[r²SCAN+rVV10] a 4-atom Zn cluster on bare Si(100), with buckled dimers (p(2×2)), unreacted with the surface (remark: this method missed its lab check): heaped or upright form energy, taken relative to the flat-lying form = 0.77 eV